Relaxed structures from a DFT study of the gas-phase ligand exchange Ir(acac)3 + AlH3 → IrH(acac)2 + AlH2(acac); acac: acetylacetonate

They can include metastable forms and fragments. Learned potentials proposed many of the starting structures.

A free molecule (10 C, 15 H, 1 Ir and 4 O atoms, singlet), relaxed in ωB97X-D3(BJ):
30
pbc="F F F"
Ir 0.016 -0.012 0.017
C 1.337 -2.69 -3.054
H 2.381 -2.804 -2.725
H 1.334 -1.965 -3.883
H 0.959 -3.656 -3.412
C 0.517 -2.136 -1.914
O 0.941 -1.024 -1.46
C -0.599 -2.855 -1.45
H -0.821 -3.793 -1.959
C -1.432 -2.511 -0.37
C -2.554 -3.439 0.028
H -3.51 -2.897 -0.042
H -2.422 -3.733 1.081
H -2.597 -4.339 -0.599
O -1.343 -1.463 0.349
C 2.623 3.386 0.046
H 2.649 4.3 0.655
H 2.517 3.657 -1.016
H 3.578 2.848 0.152
C 1.491 2.466 0.434
O 1.448 1.383 -0.235
C 0.61 2.847 1.462
H 0.793 3.815 1.928
C -0.457 2.09 1.978
C -1.266 2.636 3.131
H -1.223 1.924 3.969
H -2.32 2.715 2.823
H -0.908 3.618 3.467
O -0.835 0.943 1.575
H -0.907 0.689 -0.977

The products' complex (1 Al, 15 C, 24 H, 1 Ir and 6 O atoms, singlet), relaxed in ωB97X-D3(BJ):
47
pbc="F F F"
Ir -1.125 0.472 -0.827
C 0.387 3.952 -2.805
H 0.106 4.69 -2.039
H -0.365 4.01 -3.608
H 1.375 4.203 -3.212
C 0.347 2.571 -2.196
O -0.77 2.257 -1.692
C 1.507 1.765 -2.237
H 2.375 2.19 -2.74
C 1.659 0.476 -1.709
C 2.978 -0.24 -1.877
H 3.71 0.358 -2.435
H 3.382 -0.486 -0.884
H 2.801 -1.188 -2.409
O 0.78 -0.199 -1.077
C -5.354 1.008 -0.262
H -5.296 2.039 -0.633
H -5.796 0.997 0.746
H -6.01 0.415 -0.919
C -3.978 0.392 -0.234
O -3.043 1.109 -0.659
C -3.861 -0.94 0.281
H -4.793 -1.408 0.601
C -2.708 -1.666 0.487
C -2.74 -3.004 1.165
H -2.182 -2.924 2.112
H -2.22 -3.743 0.536
H -3.763 -3.341 1.372
O -1.5 -1.289 0.154
C 3.373 1.443 2.443
H 4.417 1.104 2.48
H 3.272 2.243 1.693
H 3.082 1.869 3.415
C 2.42 0.336 2.084
O 1.184 0.64 2.114
C 2.897 -0.937 1.731
H 3.97 -1.124 1.735
C 2.022 -1.978 1.393
C 2.551 -3.333 1.011
H 3.639 -3.412 1.139
H 2.29 -3.518 -0.043
H 2.046 -4.103 1.613
O 0.752 -1.862 1.371
Al -0.297 -0.347 1.539
H -1.486 -0.104 -2.286
H -0.78 1.148 0.776
H -1.255 -0.542 2.791

The reactants' complex (1 Al, 15 C, 24 H, 1 Ir and 6 O atoms, singlet), relaxed in ωB97X-D3(BJ):
47
pbc="F F F"
Ir -0.107 -0.093 -0.362
C 2.613 2.827 1.222
H 2.692 3.883 0.937
H 2.126 2.736 2.206
H 3.616 2.389 1.325
C 1.825 2.049 0.211
O 1.507 0.819 0.559
C 1.49 2.629 -0.995
H 1.865 3.64 -1.157
C 0.771 2.056 -2.087
C 0.737 2.822 -3.384
H 0.252 2.221 -4.164
H 0.165 3.752 -3.236
H 1.754 3.102 -3.697
O 0.133 0.973 -2.066
C -2.67 2.614 1.734
H -3.12 2.584 2.734
H -2.03 3.505 1.645
H -3.464 2.703 0.978
C -1.847 1.385 1.437
O -1.274 1.41 0.297
C -1.771 0.356 2.387
H -2.309 0.513 3.321
C -1.059 -0.851 2.269
C -1.036 -1.82 3.419
H -1.797 -1.591 4.175
H -1.167 -2.844 3.043
H -0.036 -1.758 3.88
O -0.375 -1.23 1.262
C -3.069 -2.567 -2.136
H -3.027 -3.565 -2.593
H -3.485 -1.85 -2.861
H -3.747 -2.588 -1.269
C -1.713 -2.083 -1.689
O -1.737 -0.923 -1.152
C -0.587 -2.894 -1.888
H -0.761 -3.865 -2.35
C 0.751 -2.569 -1.585
C 1.851 -3.55 -1.896
H 2.6 -3.063 -2.538
H 2.352 -3.816 -0.952
H 1.477 -4.458 -2.387
O 1.155 -1.488 -1.055
Al 2.47 -0.257 1.924
H 1.707 0.235 3.255
H 3.962 0.312 1.746
H 2.319 -1.792 1.535
